Simulation summary

Compound; System; Method; Remark; ΔE_des of the gaseous product [eV]
otherwise unpassivated InN(10-10) surface; "reaction NH3(g) + CH3* → NH2* + CH4(g) (exchange with a surface group; the molecule's H atom bonds to the surface group's C atom, and the rest of the molecule stays on the surface) at a surface In atom, next to an H-covered N atom, in-plane cell area 1.61 nm²"; HSE06-D3(BJ)//r2SCAN+rVV10; "not checked against measurements; includes a rearrangement after desorption"; 0.07